Relaxed structures from a DFT study of Cl on C's site at the Si core of the Frank partial of vacancy type in SiC (P63mc)

They can include metastable forms and reference structures, such as a clean host or a free molecule. Learned potentials proposed many of the starting structures, and made any amorphous part.

The defect in the dipole's cell (C359ClSi360, charge -1), relaxed in r2SCAN:
720
Lattice="15.9459 -19.0004 0.0069 16.0182 19.0004 0.1043 0 0 12.3107" pbc="T T T"
C 14.192 -6.489 0.045
C 21.252 -8.996 0.051
Si 24.799 -8.035 0.069
C 19.474 -6.55 0.061
C 24.799 -6.162 0.071
Si 15.977 -5.93 0.058
Si 21.226 -5.87 0.064
C 16.021 -4.061 0.084
C 21.232 -4.009 0.074
C 10.705 -3.709 0.061
Si 17.784 -3.436 0.083
Si 12.544 -3.336 0.089
C 17.855 -1.566 0.101
Si 16.119 -0.933 0.122
Si 21.291 -0.899 0.074
C 16.1 0.931 0.137
C 21.203 0.915 0.109
Si 19.501 1.545 0.121
C 8.987 2.867 0.114
C 14.284 3.412 0.139
C 19.479 3.419 0.11
Si 10.731 3.749 0.142
Si 21.249 3.964 0.103
Si 16.026 4.057 0.121
C 10.688 5.609 0.108
Si 7.122 5.749 0.065
C 21.276 5.837 0.096
C 16.007 5.932 0.103
Si 12.458 6.379 0.107
Si 17.772 6.567 0.095
C 7.13 7.657 0.065
C 12.468 8.258 0.092
C 17.768 8.462 0.084
Si 10.661 8.687 0.085
Si 15.994 9.077 0.085
C 10.664 10.57 0.071
C 12.683 -1.511 0.163
Si 10.975 -0.868 0.218
Si 14.373 1.552 0.172
C 11.035 0.92 0.275
Si 9.218 1.025 0.388
Si 6.361 0.228 1.226
C 7.998 -3.321 1.409
Si 4.463 -2.308 1.429
C 4.502 -0.358 1.357
C 16.804 -16.75 1.491
C 18.628 -14.198 1.528
C 13.25 -14.03 1.523
Si 15.046 -13.482 1.528
C 15.048 -11.568 1.549
C 9.733 -11.11 1.531
Si 13.287 -10.826 1.545
C 7.946 -8.393 1.51
Si 11.513 -8.151 1.544
C 6.166 -5.679 1.483
Si 7.97 -5.229 1.467
C 2.636 -2.904 1.462
Si 0.822 0.326 1.455
C 6.354 2.286 1.482
Si 2.68 2.88 1.482
Si 20.414 -13.516 1.551
C 20.406 -11.587 1.575
Si 18.611 -10.995 1.564
C 18.598 -9.097 1.579
C 13.266 -8.933 1.558
C 23.925 -8.743 1.605
Si 16.828 -8.457 1.575
Si 22.117 -8.304 1.594
C 16.838 -6.569 1.595
C 22.113 -6.436 1.604
C 11.517 -6.267 1.557
Si 18.603 -5.937 1.602
Si 13.335 -5.833 1.586
Si 23.859 -5.705 1.608
C 18.634 -4.067 1.619
C 13.391 -3.984 1.624
C 23.827 -3.878 1.612
Si 15.175 -3.417 1.628
Si 20.381 -3.404 1.618
Si 9.816 -3.012 1.603
Si 25.489 -2.959 1.611
C 29.129 -2.935 1.604
C 20.464 -1.549 1.63
Si 23.986 -1.254 1.615
Si 18.706 -0.933 1.642
C 30.941 -0.303 1.587
Cl 25.467 0.431 1.617
Si 27.604 0.573 1.607
Si 22.235 1.424 1.64
C 27.415 2.515 1.614
Si 29.233 3.051 1.612
Si 8.039 3.31 1.628
C 22.104 3.312 1.634
Si 23.879 3.758 1.624
Si 18.634 4.051 1.646
C 8.032 5.221 1.615
C 23.936 5.622 1.624
C 13.369 5.845 1.649
C 18.637 5.931 1.635
Si 25.753 5.984 1.627
Si 9.779 6.102 1.64
Si 15.126 6.537 1.641
Si 20.417 6.497 1.628
C 9.799 7.986 1.626
Si 7.984 8.378 1.606
C 15.123 8.425 1.627
C 20.417 8.385 1.62
Si 23.994 8.712 1.622
Si 13.33 8.945 1.627
Si 18.658 9.071 1.62
C 13.319 10.847 1.614
C 18.644 10.973 1.609
Si 11.511 11.307 1.609
Si 22.204 11.408 1.607
Si 16.862 11.631 1.61
C 11.497 13.227 1.604
C 16.846 13.554 1.598
Si 13.226 14.087 1.602
Si 18.644 14.17 1.588
Si 14.995 16.755 1.587
C 15.265 -1.554 1.663
Si 13.541 -0.914 1.698
C 13.553 0.928 1.725
C 18.645 0.925 1.654
Si 16.928 1.562 1.672
C 11.673 3.324 1.691
C 16.881 3.44 1.66
Si 13.405 3.992 1.676
C 9.945 -1.179 1.788
Si 11.819 1.509 1.787
C 8.761 -0.07 2.038
C 7.283 -0.564 2.611
Si 7.182 -2.514 2.904
Si 3.58 0.305 2.933
C 14.073 -16.686 3.045
Si 15.899 -16.092 3.04
Si 8.847 -7.855 3.047
C 8.832 -5.954 3.024
Si 5.315 -4.952 3.015
C 5.349 -3.006 2.977
C 1.741 -0.324 2.982
C 3.599 2.238 3.011
Si 5.412 2.909 3.031
C 15.928 -14.169 3.062
Si 17.723 -13.553 3.071
Si 12.384 -13.303 3.067
C 17.723 -11.635 3.097
C 12.387 -11.388 3.081
Si 15.946 -10.968 3.093
Si 21.267 -10.883 3.122
Si 10.637 -10.576 3.071
C 15.936 -9.074 3.109
C 21.252 -8.996 3.128
C 10.601 -8.682 3.076
Si 14.177 -8.367 3.102
Si 19.471 -8.435 3.123
Si 24.799 -8.034 3.145
C 14.192 -6.489 3.122
C 19.474 -6.55 3.139
C 24.799 -6.162 3.144
Si 15.977 -5.93 3.136
Si 21.227 -5.87 3.145
Si 10.659 -5.574 3.095
Si 26.52 -5.252 3.149
C 10.705 -3.709 3.138
C 26.492 -3.307 3.147
Si 28.189 -2.336 3.146
C 5.39 4.873 3.082
Si 7.122 5.749 3.143
C 7.13 7.657 3.142
C 10.664 10.57 3.148
C 21.306 10.841 3.147
Si 19.541 11.581 3.145
C 14.152 13.495 3.143
C 19.531 13.504 3.13
Si 15.936 14.186 3.136
C 15.917 16.116 3.126
Si 17.741 16.75 3.106
C 16.021 -4.061 3.163
C 21.233 -4.008 3.158
Si 17.784 -3.436 3.163
Si 12.544 -3.336 3.167
Si 22.963 -3.339 3.177
C 17.855 -1.566 3.184
C 12.683 -1.511 3.24
C 23.09 -1.443 3.201
Si 16.119 -0.933 3.202
Si 21.292 -0.898 3.186
C 28.17 -0.267 3.17
Si 30.046 0.36 3.156
C 16.1 0.931 3.219
C 21.204 0.915 3.175
Si 19.501 1.545 3.181
C 8.987 2.867 3.192
C 24.697 3.093 3.193
Si 26.534 3.3 3.181
C 14.284 3.412 3.217
C 19.479 3.419 3.181
Si 10.731 3.749 3.22
Si 21.25 3.963 3.168
Si 16.026 4.057 3.2
C 26.609 5.23 3.161
C 10.688 5.609 3.186
C 21.276 5.837 3.162
C 16.007 5.932 3.182
Si 23.076 6.313 3.161
Si 12.458 6.379 3.185
Si 17.772 6.567 3.173
C 23.078 8.195 3.159
C 12.468 8.258 3.169
C 17.768 8.462 3.161
Si 10.661 8.687 3.163
Si 21.323 8.946 3.157
Si 15.994 9.077 3.163
C 15.976 10.982 3.151
Si 14.178 11.554 3.151
Si 10.975 -0.868 3.296
Si 14.374 1.552 3.252
C 11.035 0.92 3.353
Si 9.218 1.025 3.466
Si 24.132 1.357 3.527
Si 6.36 0.228 4.304
C 4.501 -0.358 4.436
Si 7.97 -5.229 4.545
C 7.998 -3.321 4.487
C 2.635 -2.904 4.54
Si 4.463 -2.308 4.507
Si 0.818 0.324 4.539
C 16.802 -16.752 4.571
C 18.627 -14.199 4.606
C 13.243 -14.038 4.6
Si 15.039 -13.488 4.605
Si 20.413 -13.517 4.629
C 15.047 -11.57 4.626
C 9.735 -11.102 4.607
Si 18.611 -10.996 4.642
Si 13.288 -10.824 4.622
C 13.266 -8.931 4.634
C 7.946 -8.391 4.586
Si 11.513 -8.15 4.62
C 11.517 -6.267 4.634
C 6.166 -5.678 4.561
C 6.354 2.286 4.56
Si 2.678 2.879 4.561
C 20.406 -11.587 4.653
C 18.598 -9.097 4.657
C 23.926 -8.744 4.682
Si 16.828 -8.457 4.653
Si 22.118 -8.305 4.673
C 16.839 -6.569 4.673
C 22.114 -6.44 4.682
Si 18.603 -5.937 4.681
Si 13.335 -5.833 4.663
Si 23.864 -5.715 4.689
C 18.633 -4.068 4.699
C 13.391 -3.984 4.701
C 23.84 -3.9 4.695
Si 15.175 -3.417 4.706
Si 20.38 -3.405 4.703
Si 9.816 -3.012 4.68
Si 25.483 -2.96 4.692
C 29.123 -2.933 4.685
C 15.264 -1.554 4.742
C 20.46 -1.552 4.721
Si 24.211 -1.086 4.72
Si 18.709 -0.931 4.726
C 30.94 -0.307 4.68
C 25.274 0.453 4.728
Si 27.181 0.547 4.697
C 18.662 0.93 4.734
Si 22.109 1.512 4.726
C 27.383 2.518 4.699
Si 29.199 3.026 4.694
Si 8.039 3.31 4.706
C 16.885 3.44 4.738
C 22.076 3.377 4.721
Si 23.872 3.808 4.732
Si 18.639 4.049 4.724
C 8.032 5.221 4.693
C 23.932 5.656 4.709
C 13.369 5.845 4.726
C 18.639 5.929 4.712
Si 25.756 5.994 4.707
Si 9.779 6.101 4.718
Si 15.125 6.537 4.719
Si 20.42 6.494 4.705
C 9.799 7.986 4.703
Si 7.985 8.378 4.683
C 15.122 8.425 4.705
C 20.419 8.384 4.696
Si 23.994 8.714 4.699
Si 13.33 8.945 4.705
Si 18.658 9.071 4.697
C 13.319 10.846 4.692
C 18.644 10.973 4.687
Si 11.511 11.307 4.687
Si 22.204 11.409 4.684
Si 16.862 11.63 4.687
C 11.495 13.226 4.68
C 16.846 13.554 4.676
Si 13.222 14.091 4.682
Si 18.643 14.17 4.666
Si 14.989 16.753 4.668
Si 13.541 -0.914 4.776
C 13.553 0.928 4.804
Si 16.938 1.562 4.752
C 11.673 3.324 4.769
Si 13.405 3.992 4.753
C 9.945 -1.179 4.865
Si 11.819 1.509 4.865
C 8.76 -0.07 5.116
C 7.284 -0.564 5.689
Si 7.182 -2.514 5.982
Si 3.578 0.304 6.012
C 14.057 -16.692 6.12
Si 15.884 -16.098 6.116
C 15.923 -14.172 6.139
Si 17.72 -13.556 6.149
Si 12.388 -13.296 6.144
Si 10.639 -10.573 6.149
Si 8.847 -7.854 6.125
C 8.831 -5.953 6.101
Si 5.315 -4.952 6.093
C 5.349 -3.006 6.055
C 1.738 -0.326 6.062
C 3.597 2.237 6.09
Si 5.411 2.908 6.109
C 17.722 -11.637 6.174
C 12.392 -11.381 6.158
Si 15.946 -10.969 6.17
Si 21.267 -10.884 6.2
C 15.936 -9.074 6.186
C 21.252 -8.997 6.206
C 10.601 -8.679 6.154
Si 14.177 -8.367 6.18
Si 19.472 -8.434 6.201
Si 24.8 -8.038 6.224
C 14.191 -6.489 6.2
C 19.477 -6.549 6.217
C 24.802 -6.17 6.225
Si 15.977 -5.93 6.214
Si 21.232 -5.865 6.223
Si 10.659 -5.574 6.172
Si 26.519 -5.252 6.228
C 16.021 -4.061 6.241
C 21.245 -4.005 6.234
C 10.705 -3.709 6.216
Si 17.784 -3.436 6.241
Si 12.544 -3.336 6.244
Si 22.982 -3.313 6.236
C 26.489 -3.324 6.227
Si 28.162 -2.321 6.222
C 23.138 -1.43 6.239
Si 21.338 -0.9 6.249
C 28.089 -0.27 6.213
Si 29.975 0.355 6.211
C 24.72 3.108 6.246
Si 26.544 3.325 6.242
C 5.389 4.872 6.16
C 26.615 5.255 6.242
Si 7.122 5.749 6.22
Si 23.073 6.329 6.246
C 7.13 7.656 6.22
C 23.076 8.206 6.239
C 12.469 8.257 6.247
C 17.768 8.463 6.239
Si 10.662 8.686 6.24
Si 21.322 8.95 6.235
Si 15.994 9.077 6.241
C 10.665 10.568 6.226
C 21.305 10.844 6.225
C 15.976 10.982 6.229
Si 14.177 11.555 6.229
Si 19.541 11.582 6.223
C 14.151 13.496 6.22
C 19.531 13.504 6.207
Si 15.934 14.186 6.214
C 15.913 16.115 6.204
Si 17.738 16.749 6.184
C 17.854 -1.566 6.262
C 12.682 -1.511 6.318
Si 16.119 -0.933 6.28
C 16.103 0.931 6.296
C 21.24 0.917 6.272
Si 24.444 1.262 6.308
Si 19.521 1.544 6.272
Si 14.376 1.552 6.329
C 8.987 2.867 6.27
C 14.284 3.412 6.294
C 19.481 3.42 6.265
Si 10.731 3.749 6.298
Si 21.245 3.979 6.264
Si 16.026 4.057 6.276
C 10.689 5.608 6.263
C 21.274 5.849 6.25
C 16.007 5.932 6.259
Si 12.458 6.378 6.263
Si 17.772 6.568 6.25
Si 10.974 -0.868 6.373
C 11.034 0.92 6.431
Si 9.218 1.025 6.543
Si 6.36 0.228 7.382
C 4.502 -0.359 7.513
C 16.795 -16.754 7.647
C 6.165 -5.677 7.638
Si 7.97 -5.229 7.623
C 7.998 -3.321 7.564
C 2.635 -2.905 7.617
Si 4.463 -2.309 7.585
Si 0.801 0.323 7.611
C 6.354 2.285 7.637
Si 2.673 2.878 7.637
C 18.625 -14.2 7.683
C 13.245 -14.035 7.678
Si 15.038 -13.487 7.683
Si 20.412 -13.518 7.706
C 15.048 -11.569 7.704
C 20.405 -11.588 7.731
C 9.735 -11.096 7.686
Si 18.61 -10.996 7.719
Si 13.29 -10.822 7.7
C 18.598 -9.098 7.734
C 13.267 -8.93 7.713
Si 16.828 -8.457 7.73
C 7.947 -8.387 7.665
Si 22.118 -8.305 7.75
Si 11.512 -8.15 7.699
C 16.84 -6.569 7.75
C 11.516 -6.267 7.712
Si 13.335 -5.833 7.741
C 30.909 -0.307 7.743
Si 18.643 14.17 7.743
Si 14.978 16.756 7.742
C 23.926 -8.747 7.76
C 22.116 -6.44 7.759
Si 18.605 -5.936 7.757
Si 23.864 -5.709 7.763
C 18.637 -4.066 7.775
C 13.391 -3.984 7.779
C 23.841 -3.895 7.767
Si 15.174 -3.417 7.784
Si 20.388 -3.401 7.773
Si 9.816 -3.012 7.758
Si 25.48 -2.95 7.766
C 29.114 -2.931 7.759
C 15.262 -1.554 7.818
C 20.474 -1.547 7.785
Si 24.217 -1.06 7.771
Si 18.719 -0.934 7.797
C 25.338 0.449 7.77
Si 27.204 0.53 7.764
C 18.666 0.926 7.808
Si 22.261 1.472 7.795
Si 16.941 1.562 7.827
C 27.386 2.527 7.77
Si 29.195 3.028 7.767
Si 8.039 3.31 7.784
C 11.673 3.324 7.847
C 22.103 3.349 7.79
C 16.883 3.44 7.815
Si 23.886 3.796 7.779
Si 13.405 3.992 7.831
Si 18.635 4.051 7.801
C 8.032 5.221 7.771
C 23.937 5.653 7.779
C 13.37 5.844 7.804
C 18.637 5.931 7.79
Si 25.758 6.002 7.783
Si 9.779 6.101 7.795
Si 15.126 6.537 7.796
Si 20.415 6.505 7.783
C 9.8 7.985 7.781
Si 7.985 8.377 7.761
C 15.123 8.425 7.782
C 20.416 8.391 7.775
Si 23.995 8.721 7.777
Si 13.331 8.944 7.783
Si 18.657 9.073 7.775
C 13.32 10.845 7.769
C 18.643 10.975 7.764
Si 11.511 11.306 7.765
Si 22.203 11.41 7.762
Si 16.861 11.631 7.765
C 11.496 13.222 7.759
C 16.845 13.554 7.753
Si 13.219 14.094 7.758
C 9.945 -1.179 7.943
Si 13.54 -0.914 7.853
C 13.553 0.928 7.88
Si 11.819 1.509 7.943
C 8.76 -0.07 8.194
C 7.284 -0.564 8.766
C 5.349 -3.006 9.132
Si 7.182 -2.514 9.059
C 1.737 -0.326 9.131
Si 3.578 0.304 9.085
C 14.057 -16.692 9.197
Si 15.884 -16.098 9.192
C 15.923 -14.173 9.218
Si 17.72 -13.556 9.226
Si 12.388 -13.296 9.219
C 12.392 -11.381 9.235
Si 15.946 -10.969 9.247
Si 10.639 -10.573 9.228
C 10.601 -8.679 9.233
Si 8.847 -7.854 9.204
C 8.831 -5.953 9.18
Si 5.315 -4.952 9.171
Si 24.448 1.261 9.234
C 3.597 2.237 9.165
Si 5.411 2.908 9.186
C 5.389 4.872 9.237
C 17.722 -11.637 9.252
Si 21.267 -10.884 9.277
C 15.936 -9.074 9.264
C 21.252 -8.998 9.283
Si 14.177 -8.367 9.258
Si 19.472 -8.434 9.278
Si 24.8 -8.038 9.3
C 14.191 -6.489 9.278
C 19.477 -6.549 9.294
C 24.802 -6.17 9.301
Si 15.977 -5.93 9.291
Si 21.232 -5.865 9.297
Si 10.659 -5.574 9.251
Si 26.519 -5.253 9.303
C 16.021 -4.061 9.317
C 21.244 -4.005 9.309
C 10.705 -3.709 9.294
Si 17.784 -3.436 9.315
Si 12.544 -3.336 9.322
Si 22.982 -3.314 9.301
C 26.49 -3.324 9.304
Si 28.162 -2.321 9.299
C 17.853 -1.566 9.333
C 23.138 -1.43 9.306
Si 21.338 -0.9 9.321
C 28.089 -0.27 9.306
Si 29.975 0.354 9.288
C 21.239 0.918 9.32
Si 19.52 1.545 9.34
C 8.987 2.867 9.347
C 24.72 3.107 9.308
Si 26.544 3.325 9.305
C 19.48 3.42 9.336
Si 21.245 3.979 9.317
C 26.614 5.254 9.32
C 10.689 5.609 9.341
Si 7.122 5.749 9.298
C 21.274 5.849 9.318
C 16.007 5.932 9.337
Si 23.073 6.328 9.313
Si 12.458 6.378 9.34
Si 17.772 6.568 9.329
C 7.13 7.656 9.298
C 23.076 8.206 9.314
C 12.469 8.257 9.325
C 17.768 8.463 9.317
Si 10.662 8.686 9.318
Si 21.322 8.95 9.313
Si 15.994 9.077 9.319
C 10.665 10.568 9.304
C 21.305 10.844 9.303
C 15.976 10.982 9.306
Si 14.177 11.554 9.305
Si 19.541 11.582 9.301
C 14.151 13.496 9.296
C 19.531 13.504 9.285
Si 15.934 14.186 9.29
C 15.913 16.115 9.277
Si 17.737 16.749 9.259
C 12.682 -1.511 9.396
Si 16.119 -0.933 9.354
C 16.103 0.931 9.371
Si 14.376 1.552 9.406
C 14.284 3.412 9.372
Si 10.731 3.749 9.375
Si 16.026 4.057 9.354
Si 10.974 -0.868 9.451
C 11.034 0.92 9.508
Si 9.217 1.025 9.621
Si 6.36 0.228 10.458
C 7.998 -3.321 10.642
C 4.501 -0.358 10.589
C 16.802 -16.752 10.722
C 7.946 -8.391 10.743
C 6.166 -5.678 10.716
Si 7.97 -5.228 10.701
C 2.635 -2.904 10.694
Si 4.463 -2.308 10.662
Si 0.818 0.324 10.682
C 6.354 2.286 10.715
Si 2.677 2.879 10.714
C 18.627 -14.199 10.76
C 13.243 -14.039 10.756
Si 15.039 -13.488 10.76
Si 20.413 -13.517 10.784
C 15.047 -11.57 10.782
C 20.406 -11.588 10.808
C 9.735 -11.103 10.764
Si 18.611 -10.996 10.796
Si 13.288 -10.824 10.778
C 18.598 -9.097 10.811
C 13.266 -8.931 10.792
C 23.926 -8.744 10.838
Si 16.828 -8.457 10.808
Si 22.117 -8.306 10.827
Si 11.513 -8.15 10.777
C 16.839 -6.569 10.827
C 22.114 -6.44 10.836
C 11.516 -6.267 10.79
Si 18.603 -5.937 10.833
Si 13.335 -5.833 10.819
Si 23.864 -5.715 10.836
C 23.84 -3.901 10.839
Si 20.38 -3.405 10.844
Si 9.816 -3.012 10.836
Si 25.483 -2.961 10.84
C 29.122 -2.934 10.834
C 20.459 -1.552 10.85
Si 24.21 -1.088 10.823
C 30.939 -0.307 10.807
C 25.273 0.452 10.812
Si 27.18 0.547 10.831
C 27.382 2.518 10.842
Si 29.199 3.025 10.841
Si 23.871 3.806 10.828
C 8.032 5.221 10.848
C 23.932 5.654 10.849
Si 7.985 8.378 10.839
C 13.319 10.846 10.847
C 18.644 10.973 10.842
Si 11.511 11.307 10.843
Si 22.204 11.409 10.841
Si 16.862 11.63 10.842
C 11.495 13.226 10.838
C 16.846 13.554 10.83
Si 13.222 14.09 10.834
Si 18.643 14.17 10.821
Si 14.989 16.753 10.816
C 18.633 -4.068 10.851
C 13.391 -3.984 10.857
Si 15.175 -3.417 10.861
C 15.264 -1.554 10.895
Si 13.541 -0.914 10.93
Si 18.709 -0.931 10.868
C 18.662 0.93 10.884
Si 22.1 1.513 10.866
Si 16.938 1.562 10.903
Si 8.039 3.31 10.861
C 11.673 3.324 10.924
C 16.885 3.44 10.893
C 22.074 3.378 10.859
Si 13.405 3.992 10.908
Si 18.639 4.049 10.879
C 13.369 5.845 10.882
C 18.639 5.929 10.868
Si 25.756 5.993 10.859
Si 9.779 6.101 10.873
Si 15.125 6.537 10.874
Si 20.419 6.494 10.862
C 9.799 7.986 10.859
C 15.122 8.425 10.86
C 20.419 8.384 10.854
Si 23.994 8.714 10.856
Si 13.33 8.945 10.86
Si 18.658 9.071 10.854
C 9.945 -1.179 11.021
C 13.553 0.928 10.957
Si 11.819 1.509 11.02
C 8.76 -0.07 11.271
C 7.283 -0.564 11.844
Si 24.136 1.351 12.025
Si 7.182 -2.514 12.137
Si 5.315 -4.952 12.248
C 5.349 -3.006 12.21
C 1.74 -0.324 12.21
Si 3.58 0.305 12.164
C 3.599 2.238 12.243
C 14.073 -16.686 12.271
Si 15.898 -16.092 12.268
C 15.928 -14.169 12.295
Si 17.723 -13.553 12.303
Si 12.383 -13.303 12.296
C 17.723 -11.636 12.33
C 12.387 -11.388 12.313
Si 15.946 -10.968 12.324
Si 10.637 -10.576 12.306
C 15.936 -9.074 12.341
C 10.601 -8.682 12.311
Si 14.177 -8.367 12.335
Si 8.847 -7.855 12.281
C 8.832 -5.954 12.257
Si 10.659 -5.574 12.328
C 23.088 -1.445 12.343
C 28.168 -0.266 12.349
Si 30.045 0.36 12.343
Si 5.412 2.909 12.264
C 5.39 4.873 12.315
Si 17.741 16.75 12.337
Si 21.267 -10.883 12.355
Si 19.471 -8.435 12.356
Si 26.52 -5.252 12.382
Si 22.962 -3.339 12.36
C 26.492 -3.308 12.383
Si 28.189 -2.337 12.375
C 24.697 3.09 12.363
Si 26.534 3.299 12.366
C 26.608 5.229 12.401
Si 23.076 6.313 12.398
C 23.078 8.195 12.395
Si 21.323 8.946 12.391
C 21.306 10.841 12.381
C 15.976 10.982 12.384
Si 14.178 11.554 12.383
Si 19.541 11.581 12.378
C 14.152 13.495 12.374
C 19.531 13.504 12.362
Si 15.936 14.186 12.368
C 15.916 16.116 12.356
